First-principles data

Compound & Case & Method & Remark & Intensity-weighted harmonic frequency ΣI_iω_i/ΣI_i [cm-1] \\
\hline
Q³ α-cristobalite SiO$_2$(101) surface (4.9 SiOH nm⁻²) & band of the symmetric C-H stretch of CH3 bonded to N (6 modes per cell) at the reacting site after the step O-H* + HfCp(NMe2)3 → O-Hf(NMe2)3* + CpH, 1.6 nm² per periodic cell & rev-vdW-DF2 & such values missed their lab check in r2SCAN+rVV10; the product may have lower forms & 2860 \\